DFT results

At the DFT (LDA) level, Mn6CN2 (space group P-31m) (remark: doubtful: it relaxed to a cell whose proportions differ from the given one's by over 8%; without LO-TO splitting) shows a highest optical phonon frequency at Γ of 726 cm⁻¹.